Calculated properties

## AlF$_3$(10-14)/CuGaTe$_2$(110)
r2SCAN+rVV10 results
work of separation: 0.44 J/m²
shortest distance across: 2.07 Å
interface dipole: 1.89 eV

## SrBi$_2$Ta$_2$O$_9$(100)/Bi$_2$GeO$_5$(100)
r2SCAN+rVV10 results
work of separation: 2.48 J/m²
shortest distance across: 2.31 Å
interface dipole: 0.27 eV

## Cs$_2$ZrCl$_6$(110)/AlInAs$_2$(100) [zincblende (110)]
r2SCAN+rVV10 results
work of separation: 0.14 J/m²
shortest distance across: 2.41 Å
interface dipole: -0.99 eV

## ZrRu(100)/KLaO$_2$(10-14)
r2SCAN+rVV10 results
shortest distance across: 2.19 Å
interface dipole: 2.32 eV

## ZnTe(100)/cubic PbTiO$_3$(100) interface
r2SCAN+rVV10 with HSE06 band edges results
valence offset (film less substrate): 2.06 eV
conduction offset (film less substrate): 1.39 eV

## F-43m InAs(110) on F-43m AlSb(110)
r2SCAN+rVV10 results
valence offset (film less substrate): -0.25 eV
measured: the interface of InAs with AlSb: valence band offset = 0.11 eV (AlSb's edge is the higher, 300 K)

## Rh/amorphous ZrO$_2$ gate stack
r2SCAN with HSE06 band edges results
remark: a learned potential made the glass; doubtful
hole barrier: 3.146 eV

## CdTe(110)/KNbO$_3$(010)
r2SCAN+rVV10 results
work of separation: 0.41 J/m²
shortest distance across: 2.20 Å
interface dipole: 0.37 eV

## InP(110)/Ba$_3$MgNb$_2$O$_9$(11-20)
r2SCAN+rVV10 results
work of separation: 0.99 J/m²
shortest distance across: 2.18 Å
interface dipole: 1.18 eV

## WIr3 on BeTe(001)
DFT (r2SCAN) results
interface energy: 1.73 J/m²

## VFeSb(100) covered by TiSi$_2$(010) (Cmcm)
r2SCAN+rVV10 with HSE06 band edges results
remark: this method failed a lab check: a barrier's change between two metals on one substrate
electron barrier: 0.46 eV
hole barrier: 0.98 eV

## MgGeAs$_2$(110)/CdGeAs$_2$(110) interface
r2SCAN+rVV10 results
remark: not checked against measurements
valence offset (film less substrate): -0.34 eV
conduction offset (film less substrate): 0.76 eV